DFT results

| Crystal | Symmetry | Method | V/N [Å3/atom] |
|---|---|---|---|
| cubic barium titanium niobium oxide Ba$_{2}$TiNbO$_{6}$ | Fm$\bar{3}$m, #225 | PBE | 13.5 |